First-principles data

GaMnY3S7 (P63, #173) was studied in r²SCAN and HSE06 (remark: signs depend on the cell's orientation), where its piezoelectric strain coefficient (d14) equals 1.0 pC/N, its piezoelectric strain coefficient (d15) equals 0.7 pC/N, its piezoelectric strain coefficient (d31) equals 3.6 pC/N and its piezoelectric strain coefficient (d33) equals -14.9 pC/N.
AlTaO4 (I41md) was studied in r²SCAN (remark: signs depend on the cell's orientation), where its piezoelectric strain coefficient (d15) equals -4.6 pC/N, its piezoelectric strain coefficient (d31) equals 0.6 pC/N and its piezoelectric strain coefficient (d33) equals -2.5 pC/N.
Zn2HgS3 (Fdd2, #43) was studied in r²SCAN (remark: signs depend on the cell's orientation), where its piezoelectric strain coefficient (d15) equals -7.7 pC/N, its piezoelectric strain coefficient (d24) equals 8.4 pC/N, its piezoelectric strain coefficient (d31) equals -4.3 pC/N, its piezoelectric strain coefficient (d32) equals 3.9 pC/N and its piezoelectric strain coefficient (d33) equals 0.2 pC/N.
CdSiAsP (I212121) was studied in r²SCAN (remark: signs depend on the cell's orientation), where its piezoelectric strain coefficient (d14) equals -3.0 pC/N, its piezoelectric strain coefficient (d25) equals -3.1 pC/N and its piezoelectric strain coefficient (d36) equals 1.2 pC/N.
InMgAgSe3 (Cm, #8) was studied in r²SCAN+rVV10 and r²SCAN (remark: signs depend on the cell's orientation), where its piezoelectric strain coefficient (d31) equals -0.6 pC/N, its piezoelectric strain coefficient (d32) equals 5.1 pC/N, its piezoelectric strain coefficient (d33) equals -4.9 pC/N and its piezoelectric strain coefficient (d35) equals -6.1 pC/N.
CoW2Cl10 (Cc) was studied in r²SCAN+U+rVV10 and HSE06 (remark: signs depend on the cell's orientation), where its piezoelectric strain coefficient (d31) equals -0.1 pC/N, its piezoelectric strain coefficient (d32) equals -0.1 pC/N, its piezoelectric strain coefficient (d33) equals 0.1 pC/N and its piezoelectric strain coefficient (d35) equals -0.1 pC/N.
NaH4PO8S (P21, #4) was studied in r²SCAN+rVV10 and r²SCAN (remark: signs depend on the cell's orientation), where its piezoelectric strain coefficient (d34) equals 6.0 pC/N and its piezoelectric strain coefficient (d36) equals -2.6 pC/N.
Within r²SCAN+U and HSE06, CrHPO3·2H2O (P212121, #19) (remark: signs depend on the cell's orientation) is found to have a piezoelectric strain coefficient (d14) of 0.4 pC/N, a piezoelectric strain coefficient (d25) of 0.0 pC/N and a piezoelectric strain coefficient (d36) of -9.0 pC/N.
Ag2SO4 (silver(I) sulfate) (I-42m, #121) was studied in r²SCAN (remark: signs depend on the cell's orientation), where its piezoelectric strain coefficient (d14) equals 20.9 pC/N and its piezoelectric strain coefficient (d36) equals -10.6 pC/N.
Within r²SCAN+U and HSE06, MnNiCa2O6 (P312, #149) (remark: signs depend on the cell's orientation) is found to have a piezoelectric strain coefficient (d14) of 3.8 pC/N and a piezoelectric strain coefficient (d22) of -0.1 pC/N.
V2OF5 (P1, #1) was studied in r²SCAN+U and HSE06 (remark: signs depend on the cell's orientation), where its piezoelectric strain coefficient (d21) equals -3.5 pC/N, its piezoelectric strain coefficient (d22) equals -1.9 pC/N, its piezoelectric strain coefficient (d23) equals 0.4 pC/N, its piezoelectric strain coefficient (d24) equals -0.6 pC/N, its piezoelectric strain coefficient (d25) equals 3.5 pC/N and its piezoelectric strain coefficient (d26) equals -0.2 pC/N.
Mg3Ga2Se6 (R3) was studied in r²SCAN+rVV10 and r²SCAN (remark: signs depend on the cell's orientation), where its piezoelectric strain coefficient (d11) equals -2.5 pC/N, its piezoelectric strain coefficient (d14) equals 0.9 pC/N, its piezoelectric strain coefficient (d15) equals -9.2 pC/N, its piezoelectric strain coefficient (d22) equals 0.2 pC/N, its piezoelectric strain coefficient (d31) equals -3.1 pC/N and its piezoelectric strain coefficient (d33) equals 3.3 pC/N.
MoZnMg2O6 (R3, #146) was studied in r²SCAN (remark: signs depend on the cell's orientation), where its piezoelectric strain coefficient (d11) equals -4.7 pC/N, its piezoelectric strain coefficient (d14) equals 17.1 pC/N, its piezoelectric strain coefficient (d15) equals -22.3 pC/N, its piezoelectric strain coefficient (d22) equals -3.4 pC/N, its piezoelectric strain coefficient (d31) equals -3.4 pC/N and its piezoelectric strain coefficient (d33) equals -21.7 pC/N.
Within r²SCAN+rVV10 and r²SCAN, BaSr2CaSb2O (I4mm) (remark: signs depend on the cell's orientation) is found to have a piezoelectric strain coefficient (d15) of 16.1 pC/N, a piezoelectric strain coefficient (d31) of 6.8 pC/N and a piezoelectric strain coefficient (d33) of -26.8 pC/N.
MoO5P (Cc, #9) was studied in r²SCAN+U and HSE06 (remark: signs depend on the cell's orientation), where its piezoelectric strain coefficient (d31) equals 1.9 pC/N, its piezoelectric strain coefficient (d32) equals -4.5 pC/N, its piezoelectric strain coefficient (d33) equals 11.5 pC/N and its piezoelectric strain coefficient (d35) equals 17.7 pC/N.
NaTlF4 (P3121) was studied in r²SCAN (remark: signs depend on the cell's orientation), where its piezoelectric strain coefficient (d11) equals -0.7 pC/N and its piezoelectric strain coefficient (d14) equals -0.5 pC/N.